When the (1 1 0) facet of WRhPt (I4mm) (film thickness 7.8 Å) is calculated with PBEsol, the mean density of states in a window of roughly ±0.2 eV centred on E_F is 0.963 states/eV per atom.

We ran HSE06 on the (0001) surface of Mn3Co (P63/mmc) (3.9 Å film) (remark: doubtful: it includes the strain energy of another functional's geometry) and found that its surface formation energy is 3.05 J/m².

We ran TM on Pd4Te (Fdd2) and found that its mean density of states in a window of roughly ±0.2 eV centred on E_F is 0.669 states/eV per atom.

We ran HSE06 on CsRbH2Cl4 (I422) and found that its volume is 29.3 Å³/atom.

We ran PBEsol on a neutral indium antisite on the phosphorus site (site 3 of 7) in InGa4Al2P7 (R3m) (42-atom supercell) (remark: doubtful: it relaxed to a cell whose proportions differ from the given one's by over 8%) and found that its theoretical largest eigenvalue gap in the neighborhood of the Fermi level is 0.492 eV and its theoretical energy gap between occupied and unoccupied states is 0.000 eV.

We ran r²SCAN on Ir6CoGa5 (Immm) (remark: doubtful: it includes the strain energy of another functional's geometry) and found that its ΔH_f is -0.40 eV per atom.

When Pb substituting for Al (site 2 of 4) in TiWPt2Al4 (Pmm2) (1 in 16) is calculated with HSE06, the mean density of states in a window of roughly ±0.4 eV centred on E_F is 0.365 states/eV per atom.

We ran LDA on an antimony atom occupying a tellurium lattice site in Cd2HgSe2Te (P3m1) (1-in-4 replacement) (remark: doubtful: it includes the strain energy of another functional's geometry) and found that its substitution energy is 0.82 eV.

We ran PET-OMat-S (machine-learned potential) on Au4In3Sb (Cm) and found that its bulk modulus B is 67 GPa.

We ran r²SCAN on the (1 0 0) facet of YScAg4 (Cmmm) (film thickness 5.1 Å) and found that its surface formation energy is 1.06 J/m².

We ran HSE06 on the (0 0 1) facet of InAl8 (I4/mmm) (film thickness 4.0 Å) and found that its work function Φ is 4.45 eV.

When the (101) surface of Ta2Nb2Ru (I4/mmm) (9.4 Å film) is calculated with HISS, the mean density of states in a window of roughly ±0.2 eV centred on E_F is 0.430 states/eV per atom.

We ran r²SCAN on a neutral Ga interstitial in In3GaP2As2 (Fmm2) (32-atom cell) and found that its displacement d_max of the most displaced host atom is 0.103 Å.

We ran HSE06+D3(BJ) on Nb3ReSe8 (Cm) and found that its net spin moment is 0.16 Bohr magnetons per atom.

When the (100) surface of Ca2Pt2Ge (Fdd2) (9.7 Å film) is calculated with r²SCAN, the mean nearest-neighbour distance is 2.662 Å, the separation of the film's two opposite outermost atomic planes is 8.957 Å and the shortest interatomic contact is 2.401 Å.

When Ni3Pd3C2 (C2) is calculated with r²SCAN, the average distance from Ni to its 2 nearest neighbors is 1.865 Å and the average distance from Pd to its 2 nearest neighbors is 2.085 Å.

When a zinc atom occupying a gallium lattice site in YPt6Ga (P4/mmm) (1-in-4 replacement) is calculated with r2SCAN+SOC, the mean density of states in a window of roughly ±0.4 eV centred on E_F is 0.609 states/eV per atom.

When a neutral indium antisite on the tin site in SrIn2SnO6 (R3) (40-atom supercell) is calculated with PBEsol, the total spin magnetic moment of the cell is 1 μB and the maximum spin magnetic moment on a single atom is 0.155 μB.

We ran r2SCAN+rVV10 on a niobium atom occupying a molybdenum lattice site in ordered W0.75Mo0.25SeTe (P-6m2) (1-in-4 replacement) and found that its theoretical largest eigenvalue gap in the neighborhood of the Fermi level is 0.240 eV and its theoretical energy gap between occupied and unoccupied states is 0.000 eV.

We ran PBEsol on the (010) surface of Cd3S2Te (Imm2) (6.4 Å film) and found that its surface formation energy is 0.44 J/m².

When ordered CsMg0.5Zn0.5AgS2 (C222) is calculated with optB88-vdW, the CBM effective mass is 0.37 mₑ.

We ran r²SCAN on a neutral Pd vacancy (site 2 of 5) in NbMnPd14 (P4/mmm) (32-atom cell) and found that its mean density of states in a window of roughly ±0.4 eV centred on E_F is 0.958 states/eV per atom, its spin polarisation near the Fermi level is -7.55 %, its total spin magnetic moment of the cell is 10.22 μB and its maximum spin magnetic moment on a single atom is 4.256 μB.

We ran DD-r2SCANH on Hg2Zn2OF6 (Fd-3m) and found that its theoretical largest eigenvalue gap in the neighborhood of the Fermi level is 3.925 eV and its theoretical energy gap between occupied and unoccupied states is 3.925 eV.

When the (1 1 0) facet of Sc3Ru2Ir (P4/mmm) (film thickness 9.0 Å) is calculated with r2SCAN-L, the mean density of states in a window of roughly ±0.2 eV centred on E_F is 0.780 states/eV per atom.

We ran r2SCAN+SOC on a neutral Zr vacancy (site 2 of 2) in Zr2Ti2NbN5 (R3m) (40-atom cell, from the pure elements) (remark: doubtful: the cells may differ in a second way, such as a distortion that only some of them made, so their differences needn't come from the stated change) and found that its formation energy is 2.38 eV.

When a neutral calcium self-interstitial in Ca3SnSe4 (Cmmm) (32-atom simulation cell, with respect to the elemental phases) is calculated with PBEsol, the formation energy is 1.21 eV.

When Hf7ZrC3N5 (P3m1) is calculated with PET-MAD-S 1.6 (machine-learned potential), the G_VRH is 150.2 GPa, the E_VRH is 368.4 GPa, the elastic stiffness coefficient c11 is 445.3 GPa, the elastic stiffness coefficient c12 is 100.4 GPa, the elastic stiffness coefficient c13 is 103.2 GPa and the elastic stiffness coefficient c33 is 522.8 GPa.

We ran MACE-MPA-0 (machine-learned potential) on Hf5MnFe4 (P4/mmm) and found that its lowest q = 0 optical phonon frequency ν_opt (minus sign if imaginary) is 48.16 cm⁻¹.

When the (3 1 1) facet of L12 FePd3 (film thickness 6.9 Å) is calculated with r²SCAN, the mean nearest-neighbour distance is 2.502 Å, the separation of the film's two opposite outermost atomic planes is 5.640 Å and the shortest interatomic contact is 2.414 Å.

We ran PBEsol on a tin atom occupying an arsenic lattice site in ordered GaP0.5As0.25Sb0.25 (Pm) (1-in-4 replacement) (remark: doubtful) and found that its substitution energy is 1.20 eV.

We ran r²SCAN on the (10-10) facet of rhombohedral CaC6 (film thickness 5.0 Å) (remark: doubtful) and found that its mean density of states in a window of roughly ±0.2 eV centred on E_F is 0.263 states/eV per atom.

When neutral oxygen at an interstitial site in Ta13W3 (Amm2) (32-atom supercell) is calculated with r2SCAN+D3(BJ)-ATM, the mean density of states in a window of roughly ±0.4 eV centred on E_F is 0.959 states/eV per atom.